First-principles data

Ca2F8HgNa (No. 47)
functional: DFT (r2SCAN)
electron density-of-states effective mass: 17 mₑ
conduction band effective density of states Nc at 300 K: 1.8e+21 cm⁻³
splitting between the lowest CB and the next like-spin CB: 4.23 eV
effective mass (holes): 3.1 mₑ
valence band DOS mass: 13 mₑ
hole effective density of states (Nv) at 300 K: 1.2e+21 cm⁻³

Ti3Ir2Ge3 (P-62m)
functional: DFT (r2SCAN)
NN Ir–Ge separation: 2.54 Å
NN Ti–Ge separation: 2.70 Å

LiMoO6Sr3 (No. 15)
functional: r2SCAN+U
formation energy relative to the convex hull: 0.0 meV/atom
mass density: 5.04 g/cm^3

MnPt2Cu6 (C2/m)
functional: DFT (r2SCAN)
theoretical band gap in the presence of spin-orbit coupling: 0.00 eV

Al7Au (No. 225), 197Au Mössbauer spectrum
functional: DFT (r2SCAN)
ΔEQ(Au): 0.00 mm/s

CeN6Sr2Ta2 (No. 139)
functional: DFT (r2SCAN)
NN Ta–N separation: 1.88 Å
NN Ce–N separation: 2.48 Å
NN Sr–N separation: 2.58 Å

rubidium germanium iodide (RbGeI3) (No. 19)
functional: hybrid DFT (HSE06)
theoretical energy gap: 2.81 eV

InRu3Y4 (No. 123)
functional: DFT (r2SCAN)
spectral position of the reflectivity minimum: 400 nm
reflectance at the dip minimum: 41 %